Simulation summary

According to PBEsol, Sb at the Te position (Sb$_{Te}$) (4-fold site) in Tl$_{2}$SnTe$_{5}$ [Fmmm] (site fraction 1/20) (remark: doubtful) has a total spin magnetic moment of the cell of 0.361 μ_B and a largest local magnetic moment (spin contribution) of 0.071 μ_B. According to BEEF-vdW, Au substituting for Pd (site 4 of 5) in NbFePd14 [P4/mmm] (1 in 28) has a DOS within ~0.4 eV of E$_{F}$ of 1.001 states/eV per atom, a spin polarization near E$_{F}$ of -12.24 %, a total spin magnetic moment of the cell of 8.187 μ_B and a largest local magnetic moment (spin contribution) of 3.233 μ_B. At the r2SCAN level, the (101) surface of Fe2CoB2 [P4/mbm] (6.3 Å film) shows a total magnetic moment per atom of 1.30 μ_B/atom. At the optB86b-vdW level, Ti$_{2}$Ni [Fd-3m] shows a DOS within ~0.4 eV of E$_{F}$ of 1.473 states/eV per atom. According to HSE06, a (100) film of SrPd$_{2}$Si$_{2}$ (~8 Å thick) has a DOS within ~0.2 eV of E$_{F}$ of 0.456 states/eV per atom. At the HSE06 level, Rb substituting for K (6-fold site) in K3ReH6 [Fm-3m] (1 in 12) shows a total spin magnetic moment of the cell of 8 μ_B and a largest local magnetic moment (spin contribution) of 0.717 μ_B. According to LDA, a (010)-oriented surface of Ag$_{2}$CuAl$_{2}$ [Imm2] (thickness t = 3.8 Å) (remark: doubtful: it includes the strain energy of another functional's geometry) has a specific surface energy of 1.42 J/m². According to HISS, a (110)-oriented surface of Zr$_{8}$N$_{3}$O$_{2}$ [C2/m] (thickness t = 5.5 Å) has a DOS within ~0.2 eV of E$_{F}$ of 0.513 states/eV per atom. At the PBEsol level, Co at the Ge position (Co$_{Ge}$) in perovskite zinc metagermanate [Pnma] (site fraction 1/8) (remark: doubtful) shows a substitution energy of 2.87 eV. At the HSE12 level, the neutral In vacancy (V$_{In}$) in YZnIn$_{2}$ [P4/mmm] (32-atom supercell) shows a DOS within ~0.4 eV of E$_{F}$ of 0.347 states/eV per atom. According to r2SCAN, Pb$_{2}$CdSnS$_{4}$ [Pmm2] has an a-axis lattice constant of 4.067 Å, a b-axis lattice constant of 5.865 Å and a c lattice constant of 8.222 Å. At the r²SCAN+rVV10 level, a (001) film of PbCl$_{2}$ (lead chloride) (ca. 9 Å thick, outermost chlorine exchanged for bromine) shows an ionization potential (IP) of 6.88 eV. According to PBEsol, a (10-10) film of Pd2Ga2Al (about 11 Å thick (on the ordered crystal's own axes), with Sn for the outermost Ga) has a DOS within ~0.2 eV of E$_{F}$ of 0.420 states/eV per atom. According to vdW-DF-cx, a (010) film of MnIr$_{5}$ (ca. 11 Å thick, outermost iridium exchanged for cobalt) has a work function φ of 3.97 eV. At the BEEF-vdW level, Zr$_{10}$Si$_{7}$ [P-31m] shows a DOS within ~0.4 eV of E$_{F}$ of 0.625 states/eV per atom. At the HSE06 level, a (001)-oriented surface of MnGa$_{12}$ [Im-3] (thickness t = 7.5 Å) shows a work function φ of 4.17 eV. At the r2SCAN level, a (110)-oriented surface of half-Heusler TaCoSn [F-43m] (thickness t = 10.4 Å) shows an average nearest-neighbor distance of 2.491 Å, a height difference between the highest and lowest nuclei in the film of 8.831 Å and a min. internuclear distance of 2.394 Å. According to PBEsol, Zr6CoIn2 [P-62m] has a cell volume per atom of 20.8 Å³ per atom. At the PBEsol level, a (10-10)-oriented surface of UPdGa [P-62m] (thickness t = 11.7 Å) shows a calculated E$_{g}$ of 0.00 eV. At the r2SCAN level, a (10-10)-oriented surface of Ti$_{3}$TaSn$_{2}$ [P-3m1] (thickness t = 4.0 Å) shows a DOS within ~0.2 eV of E$_{F}$ of 1.573 states/eV per atom. According to r2SCAN, a (100)-oriented surface of Cs$_{2}$SrPb$_{2}$Se$_{4}$ [C2/m] (thickness t = 8.3 Å) has an electron affinity of 2.67 eV. According to r²SCAN+rVV10, the neutral Co vacancy (V$_{Co}$) in CoNi$_{2}$AgAl$_{4}$ [P4/mmm] (32-atom supercell) has a DOS within ~0.4 eV of E$_{F}$ of 0.340 states/eV per atom, a spin polarization near E$_{F}$ of -8.43 % and a largest local magnetic moment (spin contribution) of 0.969 μ_B. According to r²SCAN+rVV10, a (11-20)-oriented surface of SrAg$_{2}$Te$_{2}$ [P-3m1] (thickness t = 11.6 Å) has an ionization potential (IP) of 4.55 eV. At the HSE06 level, the (10-10) surface of FrKI2 [R-3m] (9.0 Å film) shows an electron affinity of 2.27 eV.